{"compound": "In3N2P", "space_group": "P3m1", "method": "GGA-PBEsol", "density of electronic states g(E) within roughly 0.4 eV on either side of the Fermi level [states/eV per atom]": 0.083}
{"compound": "orthorhombic BiIn2Se4", "space_group": "#74", "system": "substitutional Ge on the In site (6-fold site), site fraction 1/8", "method": "r²SCAN+rVV10+SOC", "density of electronic states g(E) within roughly 0.4 eV on either side of the Fermi level [states/eV per atom]": 0.254}